the RPA on the bulk modulus (on r²SCAN's orbitals) predicts that Ta5CN4 (P-6m2) has a bulk modulus in the random-phase approximation of 349 GPa.